Task: estimate the LAK on r²SCAN geometries result for a Zn atom (bonded to 4 O; 2.61 Å from the defect) at an O vacancy holding two H (charge +2; as one H on metal and a hydroxyl; the missing O was bonded to 2 Ga and 1 Zn; nearest metals Ga at 1.8 Å, Zn at 2.2 Å, Ga at 2.9 Å, Zn at 3.1 Å and Ga at 3.2 Å) in non-crystalline Ga-Zn oxide of metal composition Ga:Zn = 1:1 (remark: such values missed their lab check; a learned potential made the glass).
Answer: quadrupole coupling C_Q of ⁶⁷Zn 28.4 MHz